Calculated properties

1. AlCu2Hf2SiAs2 (space group P-4m2): mBEEF DOS near E_F (about ±0.2 eV) 0.187 states/eV per atom